Simulation summary

Crystal & Symmetry & Theory & D(E) averaged from about 0.2 eV below to about 0.2 eV above E$_F$ [states/eV per atom] \\
\hline
Sn$_2$La$_4$Ca$_2$AsN & I4/mmm & optB86b-vdW & 0.638 \\